Calculated properties

crystal	symmetry	system	functional	orientationally averaged κ$_{ph}$ at T = 300 K from the BTE with MLIP force constants [W m⁻¹ K⁻¹]	largest eigenvalue of the κ$_{l}$ tensor at 300 K (MLIP + BTE) [W m⁻¹ K⁻¹]	lattice contribution to the thermal conductivity at 300 K, minimized over direction (Boltzmann equation, ML interatomic potential) [W m⁻¹ K⁻¹]	κ$_{L}$ anisotropy (max/min) at 300 K from the phonon BTE with an ML potential	average lattice thermal conductivity without isotope scattering at 300 K from the Boltzmann transport equation with a machine-learned interatomic potential [W m⁻¹ K⁻¹]	average phonon linewidth as a percentage of frequency at 300 K from a BTE calculation with a machine learning potential (MLP) [%]	expt.
Zn2PI	Pna21	temperature: 300	Boltzmann equation in PET-MAD, on a structure that the potential relaxed and DFT didn't	0.87	0.96	0.82	1.17	0.88	4.86	-
monoclinic BaSc$_{2}$Te$_{4}$	P2/m, monoclinic	temperature: 300	Boltzmann equation in PET-MAD, on a structure that the potential relaxed and DFT didn't	2.16	2.76	1.40	1.96	2.18	2.00	-
cubic B$_{4}$As$_{3}$P	P$\bar{4}$3m, cubic	temperature: 300	Boltzmann equation in PET-MAD, on a structure that the potential relaxed and DFT didn't	339.51	339.51	339.51	1.00	356.01	0.11	-
SrThHf2O7	Imma	temperature: 300	Boltzmann equation in PET-MAD, on a structure that the potential relaxed and DFT didn't	3.00	3.36	2.77	1.21	3.01	3.80	-
tetragonal ordered BeSe$_{0.5}$S$_{0.5}$	P$\bar{4}$m2, tetragonal	temperature: 300	Boltzmann equation in PET-MAD, on a structure that the potential relaxed and DFT didn't	83.23	90.62	68.43	1.32	111.73	0.24	-
orthorhombic BaTaNbSe$_{4}$	Pbcm, orthorhombic	temperature: 300	Boltzmann equation in PET-MAD, on a structure that the potential relaxed and DFT didn't	3.00	3.95	1.98	2.00	3.03	0.99	-
KGa2SnP3	P3m1	temperature: 300	Boltzmann equation in PET-MAD, on a structure that the potential relaxed and DFT didn't	9.84	13.19	3.15	4.19	10.44	0.75	-
monoclinic Ag$_{2}$Ni$_{2}$TeO$_{6}$	C2/m, monoclinic	temperature: 300	Boltzmann equation in PET-OMat, on a structure that the potential relaxed and DFT didn't	13.37	15.50	11.37	1.36	13.61	1.57	-
cubic Li$_{3}$Ti$_{4}$Ir$_{4}$CuSi$_{4}$	P$\bar{4}$3m, cubic	temperature: 300	Boltzmann equation in PET-OMat, on a structure that the potential relaxed and DFT didn't	5.79	5.79	5.79	1.00	5.97	1.00	-
orthorhombic CuPdPt$_{2}$O$_{6}$	Cmmm, orthorhombic	temperature: 300	Boltzmann equation in PET-OMat, on a structure that the potential relaxed and DFT didn't	25.74	43.88	14.33	3.06	26.30	0.92	-
cubic nickel germanate	Fd$\bar{3}$m, cubic	temperature: 300	Boltzmann equation in PET-OMat, on a structure that the potential relaxed and DFT didn't	28.53	28.53	28.53	1.00	29.40	1.08	-
cubic nickel oxide	Fm$\bar{3}$m, cubic	temperature: 300, grain: 20	Boltzmann equation in PET-OMat, on a structure that the potential relaxed and DFT didn't	32.43	32.43	32.43	1.00	33.22	2.20	thermal conductivity 45 W/(m K) (298 K)
tetragonal TiGeO$_{4}$	I$\bar{4}$m2, tetragonal	temperature: 300	Boltzmann equation in PET-MAD, on a structure that the potential relaxed and DFT didn't	18.71	19.73	16.66	1.18	18.98	1.64	-
monoclinic Ba₃SrAlAsO₈	Pc	temperature: 300	Boltzmann equation in PET-MAD, on a structure that the potential relaxed and DFT didn't	0.97	1.14	0.79	1.45	0.97	4.37	-
cubic Cu$_{3}$TaTe$_{2}$Se$_{2}$	F$\bar{4}$3m, cubic	temperature: 300	Boltzmann equation in PET-MAD, on a structure that the potential relaxed and DFT didn't	4.54	4.54	4.54	1.00	4.59	1.91	-
rhombohedral SrFe$_{3}$PdSb$_{12}$	R$\bar{3}$, rhombohedral	temperature: 300	Boltzmann equation in PET-MAD, on a structure that the potential relaxed and DFT didn't	7.13	7.84	6.78	1.16	7.18	0.69	-